Task: estimate the r²SCAN on HSE06 geometries result for interstitial tungsten in GaN (charge +2, spin 1, about Cs symmetry, nucleus: Ga with 4 N at 1.93 to 2.00 Å, 4.54 Å from the atom with the most spin).
Answer: CQ(⁶⁹Ga) 17.1 MHz and net spin within the atom's Voronoi cell 0.015 electrons

Q: What does DFT-HSE06 give for N on O's site next to interstitial Li in β-Ga2O3 in C2/m (charge +1, spin 1/2, on the O site with 3 Ga at a mean 1.87 Å, about C1 symmetry, nucleus: Ga with 5 O at 1.94 to 2.13 Å and 1 N at 1.95 Å, 1.95 Å from the atom with the most spin)?
A: The CQ(⁶⁹Ga) is -27.6 MHz, the nuclear quadrupole coupling asymmetry η is 0.75, the net spin within the atom's Voronoi cell is -0.004 electrons, the l = 0 projected spin population in the atom's PAW sphere is -0.007 electrons, the l = 1 component of the spin population in the atom's PAW sphere is -0.007 electrons and the atomic d spin population ρd (PAW sphere) is 0.004 electrons.